Simulation summary

clean monoclinic HfO$_{2}$($\bar{1}$11) slab, Si atom (bonded to 3 H and N, and to O of the surface) of intact adsorbed SiH3(NiPr2), surface coverage 0.76 nm⁻²
functional: HSE06 ΔSCF on r2SCAN+rVV10 geometries
remark: not checked against measurements; at best metastable, as a reacted form is lower
Si 2p3/2 core-electron binding energy shift (ΔCEBE) relative to Si attached to 3 H and N in an isolated SiH$_{3}$(NiPr$_{2}$) molecule: -0.66 eV